Crystal	Space group	System	Theory	Formation energy [eV atom⁻¹]	experimental value
GdSc0.375Al0.625O3	Pnma	randomly substituted solid solution	r²SCAN	-3.63	-
Zn0.5Co0.5Pt	P4/mmm	randomly substituted solid solution	r²SCAN	-0.35	-
SrCr0.25Mo0.75O4	I41/a	randomly substituted solid solution	r²SCAN	-2.71	-
ZnGaAlO4	Imma	-	r²SCAN	-2.45	-
akimotoite (MgSiO3)	R-3	-	r²SCAN	-2.96	formation enthalpy = -1486.6 kJ/mol, or -3.0815 eV/atom (ilmenite, 298.15 K)
Sc0.375Bi0.625VO4	I41/amd	random alloy	r²SCAN	-2.48	-
NbO2	C2/m	-	r²SCAN	-2.75	NbO2 (I41/a): formation enthalpy = -189.7 kcal/mol (298 K)
Bi0.5Lu0.5VO4	I41/a	randomly substituted solid solution	r²SCAN	-2.67	-
GdTi0.5V0.5O3	Pnma	randomly substituted solid solution	r²SCAN+U	-3.40	-
Bi2O2Te0.375Se0.625	I4/mmm	randomly substituted solid solution	r²SCAN	-1.01	-
HoP	Fm-3m	-	r²SCAN	-1.88	-
PbTiO3	C2/m	-	r²SCAN+rVV10	-2.54	PbTiO3 (macedonite, P4mm): formation enthalpy = -1198.7 kJ/mol (298.15 K)